DFT results

Within AM05, a neutral Zn vacancy defect (Vac_Zn) in LaAgZn2 intermetallic (space group Fm-3m, No. 225) (relative to the pure elements, supercell of 32 atoms) (remark: doubtful: it includes the strain energy of another functional's geometry) is found to have an E_form of 0.7 eV.
A neutral Pt vacancy defect (Vac_Pt) (site 2 of 3) in ZrPt5Zn4 intermetallic (space group P4/mmm, No. 123) (relative to the pure elements, supercell of 40 atoms) was studied in PET-OMat-S (machine-learned potential), where its E_form equals 2.1 eV.
Within PBEsol, a neutral Cu vacancy defect (Va_Cu) (site 1 of 2) in Cu3VSe2Te2 (space group Cmm2, No. 35) (relative to the pure elements, supercell of 32 atoms) is found to have an E_form of 0.9 eV.
A neutral Sn vacancy defect (Vac_Sn) in TiNbSn4 intermetallic (space group I4/mcm, No. 140) (relative to the pure elements, supercell of 24 atoms) was studied in PET-OMAD-S (machine-learned potential), where its E_form equals 2.0 eV.
Within r2SCAN+D3(BJ)-ATM, a neutral Sr vacancy defect (Vac_Sr) in SrAsH (space group P21/m, No. 11) (relative to the pure elements, supercell of 48 atoms) is found to have an E_form of 5.4 eV.
A neutral F vacancy defect (Vac_F) (site 3 of 3) in CuZnF5 (copper zinc fluoride) (space group C2/c, No. 15) (relative to the pure elements, supercell of 28 atoms) was studied in r2SCAN+D4 (remark: not the ground state; doubtful: it includes the strain energy of another functional's geometry), where its E_form equals 1.8 eV.
A neutral Bi vacancy defect (Vac_Bi) (site 3 of 3) in Ba5Bi3O (barium bismuth oxide) (space group Fmmm, No. 69) (relative to the pure elements, supercell of 36 atoms) was studied in PBEsol, where its E_form equals 1.7 eV.
A neutral Ge vacancy defect (Vac_Ge) in In2GeSiO7 (space group Cm, No. 8) (relative to the pure elements, supercell of 44 atoms) was studied in PBEsol, where its E_form equals 12.2 eV.